1. alpha-Al2O3 (R-3c), N on O's site, charge +2, spin 1/2, about C1 symmetry, nucleus: Al with 6 O at 1.84 to 2.04 Å, 2.88 Å from the atom with the most spin: DFT-HSE06 (remark: the isotropic part lacks core polarization) principal ²⁷Al hyperfine value (smallest in size) 10.9 MHz, principal ²⁷Al hyperfine value (middle in size) 11.7 MHz, principal ²⁷Al hyperfine value (largest in size) 17.5 MHz
2. wurtzite AlN (P63mc), interstitial O, charge -1, spin 1/2, about Cs symmetry, nucleus: Al with 1 O at 1.73 Å and 3 N at 1.88 Å, 3.14 Å from the atom with the most spin: DFT-HSE06 (remark: this charge is never the stable one; the isotropic part lacks core polarization) principal ²⁷Al hyperfine value (smallest in size) -6.69 MHz, principal ²⁷Al hyperfine value (middle in size) -9.54 MHz, principal ²⁷Al hyperfine value (largest in size) -10.0 MHz